## ZrTaSi(100) surface (space group #129), slab thickness = 9.5 Å
LDA results
work function: 4.2 eV

## Ti4Pt4Ge3Si (space group #160), neutral Pt vacancy defect (site 3 of 4), pure-element reservoirs, 36-atom supercell
r2SCAN results
formation energy: 3.7 eV

## Ti2Sn2SSe7 (space group #1), neutral Se vacancy defect (site 4 of 5), pure-element reservoirs, 36-atom supercell
HSE06+D3(BJ) results
remark: doubtful: it includes the strain energy of another functional's geometry
formation energy: 0.9 eV

## ZrRhAs (space group F-43m), neutral Zr-on-Rh antisite, 24-atom cell, from the pure elements
r2SCAN results
remark: doubtful: it includes the strain energy of another functional's geometry
formation energy: 6.1 eV

## SrAuZn3(100) surface (space group #107), slab thickness = 8.5 Å
vdW-DF3-opt1 results
remark: doubtful: it includes the strain energy of another functional's geometry
surface energy: 1.0 J/m2

## BaSrMg2Si2 (space group P4mm), neutral Si vacancy (site 1 of 2), 24-atom cell
MS1 results
density of states within about 0.4 eV of the Fermi level: 0.350 states/eV per atom

## Ca2Cu7Al3 (space group #10), In substituting for Al (next to 2 Al and 6 Cu), 1/6 substitution
PET-OMat-S (machine-learned potential) results
substitution energy: 0.4 eV

## Sr5Se4Te (space group #87)
HSEsol results
remark: doubtful
mean electron effective mass: 0.37 m_e

## Ti5In6 (space group C2/m), Ta substituting for Ti (site 2 of 3), 1 in 15
PBEsol results
substitution energy: 1.2 eV

## Ru9Ir5 (space group #156), Co substituting for Ru (site 4 of 9), Co doping level: 3.7%
PBEsol results
remark: doubtful
net spin moment of the cell: 0.342 μB

## Pt4Si(100) surface (space group #129), slab thickness = 5.9 Å
r2SCAN results
mean distance to the nearest neighbour: 2.475 Å
distance between the film's outermost nuclei: 4.070 Å
shortest distance between two atoms: 2.391 Å

## CsGeBiBr6 (space group P312), (11-20) surface, 10.9 Å film
HSE12s results
remark: doubtful: it includes the strain energy of another functional's geometry
surface energy: 0.1 J/m2

## HfGe2Si3N8 (space group #12), Sn substituting for Si (6-fold site), 1/6 substitution
PBEsol results
theoretical widest gap near the Fermi level: 1.057 eV
theoretical gap between filled and empty levels: 1.057 eV

## CaGa3Al (space group #107), neutral Ca vacancy defect, pure-element reservoirs, 25-atom supercell
r2SCAN results
formation energy: 2.6 eV

## ScFe5 (space group #191)
PBEsol results
volume: 13 Å³/atom

## Ga3Al4As2Sb5 (space group P1), In substituting for Al (site 3 of 4), 1 in 8
HSE06 results
remark: doubtful: it includes the strain energy of another functional's geometry
substitution energy: 0.3 eV

## SrPtAu11 (space group #2)
r2SCAN results
density of states within about 0.4 eV of the Fermi level: 0.271 states/eV per atom

## Ca2Pd3AuGa4 (space group C222), Al substituting for Ga (site 2 of 3), 1 in 12
r2SCAN results
substitution energy: -0.1 eV

## B2 TiRu (space group #221), Ni substituting for Ti, 1/16 substitution
PBEsol+DMFT results
largest lasting moment of a d shell in the paramagnet: 0.523 μB
largest instantaneous moment of a d shell: 1.558 μB

## Ag2VAsO6 (space group P-1), Hf substituting for V, 1 in 4
PBEsol results
substitution energy: -1.3 eV

## Ir10CoNi (space group #8)
r2SCAN results
remark: doubtful: it includes the strain energy of another functional's geometry
energy of mixing from Ir5Co and Ir5Ni in the Amm2 structure: 0.422 meV/atom

## ZrTiGe2O8 (space group #8), neutral Ti-on-Ge antisite (5-fold site), calculated in a cell of 36 atoms
PBEsol results
mean outward shift of the defect site's first shell of neighbours: 0.038 Å
largest shift of a host atom: 0.097 Å

## CsBeF3 (space group #19)
LDA results
remark: doubtful: it includes the strain energy of another functional's geometry
formation energy: -3.3 eV/atom

## CdAl4As4Se (space group #160)
r2SCAN results
theoretical smallest direct gap: 2.072 eV